Calculated properties

compound & symmetry & system & theory & remark & principal ¹H hyperfine value (smallest in size) [MHz] & principal ¹H hyperfine value (middle in size) [MHz] & principal ¹H hyperfine value (largest in size) [MHz] \\
\hline
c-elemental silicon & - & (H_i + Ge_Si) complex, charge 0, spin 1/2, about C3v symmetry, nucleus: H with 1 Si at 1.58 Å and 1 Ge at 1.71 Å, part of the defect, 1.71 Å from the atom with the most spin & DFT-HSE06 & this charge is never the stable one; probably depends on the cell's size & -20.5 & -49.9 & -49.9 \\
beta-Si3N4 & P63/m & vacancy of N next to interstitial H, charge -3, spin 1/2, on the N site with 3 Si at a mean 1.74 Å, about Cs symmetry, nucleus: H with 1 Si at 1.57 Å, part of the defect, 1.57 Å from the atom with the most spin & DFT-HSE06 & - & -5.23 & -12.4 & -18.2 \\
4H-carborundum & - & (H_i + Cl_C) complex, 4H polytype, charge -1, spin 1/2, on the hexagonal site of C, about C1 symmetry, nucleus: H with 1 Si at 1.49 Å, part of the defect, 5.26 Å from the atom with the most spin & DFT-HSE06 & - & 0.33 & -0.44 & -0.55 \\
alpha-aluminum(III) oxide & R-3c & (H_i + Ge_Al) complex, charge +1, spin 1/2, about C1 symmetry, nucleus: H with 1 O at 0.99 Å, part of the defect, 3.37 Å from the atom with the most spin & DFT-HSE06 & this charge is never the stable one & 36.1 & 37.0 & 43.9 \\
alpha-quartz silicon(IV) oxide & - & (H_i + Zr_Si) complex, charge 0, spin 1/2, about C1 symmetry, nucleus: H with 1 O at 0.98 Å, part of the defect, 2.86 Å from the atom with the most spin & DFT-HSE06 & this charge is never the stable one & 56.5 & 56.9 & 63.3 \\
cubic carbon & Fd-3m & (H_i + C_i) complex, charge 0, spin 1/2, about Cs symmetry, nucleus: H with 1 C at 1.01 Å, part of the defect, 1.8 Å from the atom with the most spin & DFT-HSE06 & - & -0.03 & -3.56 & 16.5 \\
Si2N2O & Cmc21 & vacancy of N next to interstitial H, charge -1, spin 1/2, about C1 symmetry, nucleus: H with 1 Si at 1.54 Å, part of the defect, 1.54 Å from the atom with the most spin & DFT-HSE06 & this charge is never the stable one & 92.6 & 103 & 108 \\
zinc-blende Si0.5Ge0.5 & - & (H_i + V_Si) complex, an ordered alloy, charge -1, spin 1, about C3v symmetry, nucleus: H with 1 Ge at 1.53 Å, part of the defect, 2.71 Å from the atom with the most spin & DFT-HSE06 & - & -0.15 & -1.27 & -1.27 \\